Simulation summary

With DFT-r2SCAN, we obtain for a freestanding (110) thin film (t = 0.7 nm) of Nb (Im-3m) (slab of 3 atomic layers, ordered O adlayer (6.4 atoms/nm²) on the top surface) (remark: not checked against measurements) an energy of adsorption per oxygen atom from 1/2 O2, negative when bound, neglecting zero-point vibrations of -4.71 eV.